crystal & case & theory & remark & result \\
\hline
Q³ α-cristobalite SiO$_2$(101) surface (4.9 SiOH nm⁻²) & band of the O-H stretch of hydrogen-bonded OH bonded to Si (2 modes per cell) at the reacting site before the step Hf-O-H* + AlMe3 → Hf-O-AlMe2* + CH4 (earlier: HfCl4 binds at O-H and loses Cl as HCl, then H2O replaces the grafted group's Cl with OH, releasing HCl (three times)), 1.6 nm² per periodic cell & r²SCAN+rVV10 & - & mean bond length ⟨r⟩ of the stretching bonds 0.983 angstrom; longitudinal interatomic force constant (Cartesian IFC) of the bond 39.5 eV/Å²; d(H···O) 1.77 angstrom \\
bare Ir(111) & band of the antisymmetric Ti-N stretch of N bonded to two C, Ir and Ti (mixed with the skeletal bend at N bonded to two C, Ir and Ti; one mode per cell) at the reacting site after the step Ti(NMe2)4 → Ti(NMe2)3* + NMe2*, 1.0 nm² cell & PBEsol & the product may have lower forms & mean bond length ⟨r⟩ of the stretching bonds 2.030 angstrom \\